Computed values

amorphous SiO₂ with 4.1 OH/nm², reaction O-H* + Ru(tmm)(CO)3 → O-Ru(CO)3(tmm·H)* (Ru(tmm)(CO)3 = tricarbonyl(trimethylenemethane)ruthenium) at a full inhibitor layer of butylphosphonic acid (bound by BuPO3H2 + OH* → PC4H10O3* + H2O; 3.4 per nm²), less one molecule per cell,, 1.45 nm² cell, gas at 10 Pa; transition-state theory on r2SCAN+rVV10 (remark: not checked against measurements; one patch of a glass that a learned potential made; the product can fall back, so it assumes a further step that takes 1 s; the slab has a lower form; with estimated vibrations); log10 of the net rate per site in s⁻¹, ignoring competing reactions (150 °C) -15.9; log10 of the net rate per site in s⁻¹, ignoring competing reactions (250 °C) -15.6; log10 of the net rate per site in s⁻¹, ignoring competing reactions (350 °C) -15.4